Within r2SCAN, triclinic Cu$_4$O(PO$_4$)$_2$ (P$\bar{1}$, No. 2) is found to have a shear modulus of 42 GPa and an elastic modulus of 108 GPa.

Within r2SCAN, Nb2C (P-3m1) is found to have a shear modulus of 96 GPa and an elastic modulus of 252 GPa.

Within r2SCAN, monoclinic Cu$_2$P$_7$ (C2/m, No. 12) is found to have a shear modulus of 58 GPa and an elastic modulus of 139 GPa.

Within r2SCAN, Na2AgAs2 (C2/m) is found to have a shear modulus of 21 GPa and an elastic modulus of 54 GPa.

Within r2SCAN, monoclinic Tl$_2$Au$_2$P$_2$Se$_6$ (C2/m, No. 12) is found to have a shear modulus of 7 GPa and an elastic modulus of 18 GPa.

hexagonal MnFeGa (P6$_3$/mmc, No. 194) was studied in r2SCAN, where its shear modulus equals 80 GPa and its elastic modulus equals 203 GPa.

Within r2SCAN+rVV10, tetragonal MgGa$_2$SnAs$_4$ (I$\bar{4}$2m, No. 121) is found to have a shear modulus of 33 GPa and an elastic modulus of 84 GPa.

tetragonal Ag$_2$ZnSnS$_4$ (I$\bar{4}$, No. 82) was studied in r2SCAN, where its shear modulus equals 17 GPa and its elastic modulus equals 47 GPa.

orthorhombic LiSrYS$_3$ (Pnma, No. 62) was studied in r2SCAN, where its shear modulus equals 33 GPa and its elastic modulus equals 82 GPa.

BaSiN2 (Cmce) was studied in r2SCAN, where its shear modulus equals 41 GPa and its elastic modulus equals 108 GPa.

CuZr24W7N48 (Cm) was studied in r2SCAN, where its shear modulus equals 75 GPa and its elastic modulus equals 200 GPa.

tetragonal Nb$_5$S$_2$ (I4/mmm, No. 139) was studied in r2SCAN+D4, where its shear modulus equals 35 GPa and its elastic modulus equals 93 GPa.